S7 Te1 Zr4 (space group Cm, monoclinic)
functional: PET-OMAD-S (machine-learned potential)
remark: doubtful: it includes the strain energy of another functional's geometry
enthalpy of mixing ΔH_mix from the P63mc end members ZrTe2 and ZrS2: -0.144 meV per atom